- ZnGa2GeN4 (#121): DD-r2SCANH with spin-orbit coupling minimum direct energy gap less the fundamental gap with the dielectric-dependent hybrid DD-r²SCANH 0.00 eV
- O3-NaScO2 (#166): DD-r2SCANH minimum direct energy gap less the fundamental gap with the dielectric-dependent hybrid DD-r²SCANH 0.74 eV
- AlSe (P63/mmc): DD-r2SCANH with spin-orbit coupling minimum direct energy gap less the fundamental gap with the dielectric-dependent hybrid DD-r²SCANH 1.28 eV
- Ca3PbSe4 (#166): DD-r2SCANH with spin-orbit coupling minimum direct energy gap less the fundamental gap with the dielectric-dependent hybrid DD-r²SCANH 0.00 eV
- Sr4Ta2O9 (#165): DD-r2SCANH with spin-orbit coupling minimum direct energy gap less the fundamental gap with the dielectric-dependent hybrid DD-r²SCANH 0.00 eV
- HfZr2Se6 (#164): DD-r2SCANH with spin-orbit coupling minimum direct energy gap less the fundamental gap with the dielectric-dependent hybrid DD-r²SCANH 0.75 eV
- Sc6MoO12 (#148): DD-r2SCANH with spin-orbit coupling minimum direct energy gap less the fundamental gap with the dielectric-dependent hybrid DD-r²SCANH 0.09 eV
- 2H delafossite copper aluminum oxide: DD-r2SCANH with spin-orbit coupling minimum direct energy gap less the fundamental gap with the dielectric-dependent hybrid DD-r²SCANH 0.44 eV
- perovskite HoGaO3: DD-r2SCANH (remark: 4f levels left out) minimum direct energy gap less the fundamental gap with the dielectric-dependent hybrid DD-r²SCANH 0.00 eV
- Ti8O13 (R-3): DD-r2SCANH minimum direct energy gap less the fundamental gap with the dielectric-dependent hybrid DD-r²SCANH 0.12 eV
- LiScO2 (R-3m): DD-r2SCANH minimum direct energy gap less the fundamental gap with the dielectric-dependent hybrid DD-r²SCANH 0.89 eV
- Ca2Bi10O17 (#1): DD-r2SCANH with spin-orbit coupling minimum direct energy gap less the fundamental gap with the dielectric-dependent hybrid DD-r²SCANH 0.05 eV
- lithium metavanadate (#14): DD-r2SCANH minimum direct energy gap less the fundamental gap with the dielectric-dependent hybrid DD-r²SCANH 0.01 eV
- MgBeSe2 (#122): DD-r2SCANH with spin-orbit coupling minimum direct energy gap less the fundamental gap with the dielectric-dependent hybrid DD-r²SCANH 0.00 eV
- antiperovskite Ca3BiN (Pm-3m): DD-r2SCANH with spin-orbit coupling minimum direct energy gap less the fundamental gap with the dielectric-dependent hybrid DD-r²SCANH 0.00 eV
- SnIrSe (#14): DD-r2SCANH with spin-orbit coupling minimum direct energy gap less the fundamental gap with the dielectric-dependent hybrid DD-r²SCANH 0.25 eV
- TiNbSbO6 (P-1): DD-r2SCANH with spin-orbit coupling minimum direct energy gap less the fundamental gap with the dielectric-dependent hybrid DD-r²SCANH 0.00 eV
- Sr2AuSb (Fm-3m): DD-r2SCANH with spin-orbit coupling minimum direct energy gap less the fundamental gap with the dielectric-dependent hybrid DD-r²SCANH 0.00 eV
- Sr5Ta2O10 (P21): DD-r2SCANH with spin-orbit coupling minimum direct energy gap less the fundamental gap with the dielectric-dependent hybrid DD-r²SCANH 0.02 eV
- cesium tungstate (#62): DD-r2SCANH with spin-orbit coupling minimum direct energy gap less the fundamental gap with the dielectric-dependent hybrid DD-r²SCANH 0.02 eV
- LiSmTe2 (R-3m): DD-r2SCANH (remark: 4f levels left out) minimum direct energy gap less the fundamental gap with the dielectric-dependent hybrid DD-r²SCANH 1.21 eV
- K3SmO3 (#74): DD-r2SCANH (remark: 4f levels left out) minimum direct energy gap less the fundamental gap with the dielectric-dependent hybrid DD-r²SCANH 0.00 eV
- NaAlO2 (Pna21): DD-r2SCANH minimum direct energy gap less the fundamental gap with the dielectric-dependent hybrid DD-r²SCANH 0.06 eV
- AgAsO4 (C2/c): DD-r2SCANH with spin-orbit coupling minimum direct energy gap less the fundamental gap with the dielectric-dependent hybrid DD-r²SCANH 0.02 eV
- defect chalcopyrite mercury gallium selenide (#82): DD-r2SCANH with spin-orbit coupling minimum direct energy gap less the fundamental gap with the dielectric-dependent hybrid DD-r²SCANH 0.00 eV
- B2CS (#122): DD-r2SCANH minimum direct energy gap less the fundamental gap with the dielectric-dependent hybrid DD-r²SCANH 0.00 eV
- BaHfN2 (#129): DD-r2SCANH with spin-orbit coupling minimum direct energy gap less the fundamental gap with the dielectric-dependent hybrid DD-r²SCANH 0.00 eV
- BaGa2SiSe6 (#1): DD-r2SCANH with spin-orbit coupling minimum direct energy gap less the fundamental gap with the dielectric-dependent hybrid DD-r²SCANH 0.21 eV
- HfSi2O6 (C2/c): DD-r2SCANH with spin-orbit coupling minimum direct energy gap less the fundamental gap with the dielectric-dependent hybrid DD-r²SCANH 0.03 eV
- Ba3ZnON2 (#123): DD-r2SCANH with spin-orbit coupling minimum direct energy gap less the fundamental gap with the dielectric-dependent hybrid DD-r²SCANH 0.00 eV
- GaSiO3 (#162): DD-r2SCANH with spin-orbit coupling minimum direct energy gap less the fundamental gap with the dielectric-dependent hybrid DD-r²SCANH 0.00 eV
- K2Sn2O3 (I213): DD-r2SCANH with spin-orbit coupling minimum direct energy gap less the fundamental gap with the dielectric-dependent hybrid DD-r²SCANH 0.02 eV